{"formula": "ruthenium nickel platinum phosphide (Ru₄NiPt₃P₄)", "sg": "P-43m", "xc": "BEEF-vdW", "energy of formation [eV per atom]": -0.43}
{"formula": "rubidium copper iodide (Rb₃CuI₂)", "sg": "Immm", "xc": "DFT (PBEsol)", "static permittivity": 6.3}
{"formula": "ferroelectric lithium tantalate", "sg": "R3c", "case": "+3% uniaxial deformation along [0001]", "xc": "r2SCAN meta-GGA", "lowest optical phonon at the zone centre (negative if imaginary) [cm⁻¹]": 146.0, "mean lattice thermal conductivity at 300 K [W/(m K)]": 6.075, "lattice thermal conductivity across the c axis at 300 K [W/(m K)]": 5.322, "mean lattice thermal conductivity at 300 K with a single isotope of each element [W/(m K)]": 6.084, "expt.": "unstrained LiTaO3 (R3c): thermal conductivity 4.2 W/(m K) (single crystal); unstrained LiTaO3 (trigonal, R3c): thermal conductivity 4.4 W/(m K)"}
{"formula": "Ba4Ag3AuSb4", "sg": "C2", "xc": "PET-MAD-S 1.6 (machine-learned potential)", "energy of formation [eV per atom]": -0.94}
{"formula": "copper gallium sulfide", "sg": "P-4m2", "case": "at the lattice parameters of CuGaSe₂", "xc": "B3PW91", "calculated smallest direct gap [eV]": 1.393, "expt.": "unstrained CuGaS2 (I-42d): band gap 2.43 eV"}
{"formula": "Bi3AsSe6", "sg": "R3m", "case": "-1% biaxial strain in the (0001) plane", "xc": "HISS", "calculated band gap [eV]": 0.74}
{"formula": "intermetallic Sr₃HfTi₂Pt₆", "sg": "Cmmm", "xc": "DFT (PBEsol)", "bulk modulus [GPa]": 106}
{"formula": "potassium lanthanum oxide (KLaO₂)", "sg": "P6₃/mmc", "xc": "DFT (PBEsol)", "remark": "doubtful", "mean electron mass [electron masses]": 0.99}
{"formula": "In₂Al₄N₅As", "sg": "Cm", "xc": "SOGGA11", "energy of formation [eV per atom]": -0.61}
{"formula": "Mg2AsP3", "sg": "C2", "xc": "PET-OMat-S (machine-learned potential)", "energy of formation [eV per atom]": -0.36}
{"formula": "Be2Zn3Se4Te", "sg": "R3m", "case": "-1% biaxial strain in the (11-20) plane", "xc": "HSE06 hybrid DFT", "strain normal to the (11-20) plane [%]": 0.682}
{"formula": "intermetallic NbNi₂Cu", "sg": "P4/mmm", "case": "at the lattice parameters of NbIr₂Cu", "xc": "DFT (PBEsol)", "density of states within about 0.2 eV of the Fermi level [states/eV per atom]": 1.688, "mean Fermi velocity [10⁵ m/s]": 1.516, "spin polarisation near the Fermi level [%]": 42.17, "largest spin moment on one atom [μB]": 0.475}